First-principles data

With DFT (PBEsol), we obtain for P substituting for O (PO) (next to 1 Si) in orthorhombic HfSn2SiO8 in Cmmm (1 of 16 replaced) a total magnetic moment per cell of 0.999 μB and a largest atomic spin magnetic moment of 0.365 μB.

Calculations on a neutral Al vacancy (VAl) (site 2 of 4) in monoclinic InAl2N3 in Cm (simulation box of 36 atoms) with DFT (PBE) yield a total magnetic moment per cell of 3.001 μB.

Calculations on a neutral Cl vacancy (VCl) (next to 1 Cd and 2 Zn) in rhombohedral Zn3CdCl8 in R-3m (simulation box of 24 atoms) with DFT (r2SCAN) yield a total magnetic moment per cell of 1 μB and a largest atomic spin magnetic moment of 0.306 μB.

With DFT-LDA, we obtain for Bi substituting for W (next to 6 S) in W2S3Se in P3m1 (1 in 8) (remark: doubtful) a total magnetic moment per cell of 0.006 μB and a largest atomic spin magnetic moment of 0.001 μB.

With DFT (PBEsol), we obtain for In substituting for Cd in CdPtF6 in R-3 (1 in 4) (remark: doubtful) a total magnetic moment per cell of 0.408 μB and a largest atomic spin magnetic moment of 0.078 μB.

Calculations on Zn substituting for Al in GaAlO3 in R-3 (25% Zn) with r²SCAN+D3(BJ) yield a total magnetic moment per cell of 1 μB and a largest atomic spin magnetic moment of 0.146 μB.

With hybrid DFT (HSE06), we obtain for Sb substituting for S (SbS) (next to 3 Cr) in trigonal WCrS2Se2 in P3m1 (-2% (0001) epitaxial strain, dopant fraction 1/8) (remark: doubtful) a total magnetic moment per cell of 0.974 μB and a largest atomic spin magnetic moment of 2.549 μB.

With DFT (PBE), we obtain for a neutral Ni vacancy (VNi) in trigonal Co2NiAl3 in P-3m1 (simulation box of 36 atoms) (remark: doubtful) a total magnetic moment per cell of 3.774 μB.